We ran r2SCAN on cobalt antimonate (CoSb$_{2}$O$_{6}$) (P-31m) and found that its magnetic moment per atom is 0.33 Bohr magnetons per atom. We ran PBEsol on Co5Al (P-62m) (at 2 GPa) and found that its magnetic moment per atom is 1.09 Bohr magnetons per atom. We ran LDA (VWN) on Fe$_{4}$ZnGa (C2/m) (up-up-down spin configuration) and found that its magnetic moment per atom is 0.52 Bohr magnetons per atom. We ran PBEsol on SrBiFeNbO6 (R3) (-2.25% biaxial strain in the (0001) plane) and found that its magnetic moment per atom is 0.40 Bohr magnetons per atom. When SrCuTiH$_{6}$ (F-43m) is calculated with PBEsol, the magnetic moment per atom is 0.12 Bohr magnetons per atom. When Fe0.25Ni0.75 (Pm-3m) is measured, the saturation moment per atom is 1.22 μB (single crystal, 300 K, atomically ordered, volume magnetization). When Ni3Fe (I4/mmm) is calculated with MS1, the magnetic moment per atom is 1.28 Bohr magnetons per atom. We ran PBEsol+SOC on Sr$_{2}$CoPd$_{3}$Ga$_{4}$ (P-4m2) and found that its magnetic moment per atom is 0.01 Bohr magnetons per atom. When GdPt$_{3}$Ge (P4mm) is calculated with HISS, the magnetic moment per atom is 1.44 Bohr magnetons per atom. We ran r2SCAN on CoPt2Ni5 (Cmmm) (on the lattice of CoFe2Ni5) and found that its magnetic moment per atom is 0.77 Bohr magnetons per atom. We ran r2SCAN on LuFeC$_{2}$ (P4/nmm) and found that its magnetic moment per atom is 0.49 Bohr magnetons per atom. We ran PBEsol on ErIrSi$_{3}$ (I4mm) (-1.6% uniaxial strain parallel to [001]) and found that its magnetic moment per atom is 0.50 Bohr magnetons per atom. When CrSiSe$_{3}$ (R-3) is calculated with mBJ, the magnetic moment per atom is 0.60 Bohr magnetons per atom. When Co$_{2}$Pd$_{6}$Ni (Fmmm) ((001) in-plane biaxial strain of -1.5%) is calculated with r2SCAN, the magnetic moment per atom is 0.77 Bohr magnetons per atom. We ran LDA on calcite-type FeBO3 (R-3c) (+2% uniaxial strain along [0001]) and found that its magnetic moment per atom is 0.00 Bohr magnetons per atom. We ran HSE06 on Co2AgCu (Cm) (remark: doubtful: the cells may be in different spin or electronic states, so their differences needn't come from the stated change) and found that its magnetic moment per atom is 0.98 Bohr magnetons per atom. When Na4BiCo3O8 (R-3m) is calculated with PBE+U, the magnetic moment per atom is 0.50 Bohr magnetons per atom. We ran r2SCAN on Ti$_{5}$Co$_{7}$ (P-3m1) (remark: doubtful) and found that its magnetic moment per atom is 0.31 Bohr magnetons per atom. We ran HSE06 on AgFeClBr$_{3}$ (P1) and found that its magnetic moment per atom is 0.00 Bohr magnetons per atom. We ran PBEsol on Fe$_{3}$PtCo$_{4}$ (P4/mmm) and found that its magnetic moment per atom is 1.91 Bohr magnetons per atom. We ran TM on TiAu$_{2}$ (I4/mmm) (under +1.2% shear between [100] and [001]) and found that its magnetic moment per atom is 0.13 Bohr magnetons per atom. We ran LDA on MnIrO$_{4}$ (Pmc2$_{1}$) and found that its magnetic moment per atom is 0.39 Bohr magnetons per atom. We ran r2SCAN on Sr2MnTaO6 (Fm-3m) and found that its magnetic moment per atom is 0.40 Bohr magnetons per atom. When ScMn$_{2}$Ga$_{4}$ (I4/mmm) is calculated with HISS, the magnetic moment per atom is 1.10 Bohr magnetons per atom. When DyCuPb (F-43m) is calculated with PBEsol, the magnetic moment per atom is 1.62 Bohr magnetons per atom.